DFT results

Crystal  Symmetry  Method  Density of states at the Fermi energy [per eV per atom]
V2Rh9Cu  P4/mmm, no. 123  r²SCAN  0.83
Sr2CuRuO6  I4/m  r2SCAN+U  0.47
RuPdGa2  P4/mmm, no. 123  r²SCAN  0.33
Sr2CrPt4Ga3  P-4m2, no. 115  r²SCAN  0.48
Ca16PdAl12  Cm, no. 8  r²SCAN  0.42
Hf2TaTe6  C2/m, no. 12  r2SCAN+rVV10  0.38
Ba4AuIn2  I4/mmm, no. 139  r²SCAN  0.71
BaPtBi2  Cmmm, no. 65  r2SCAN+rVV10  0.14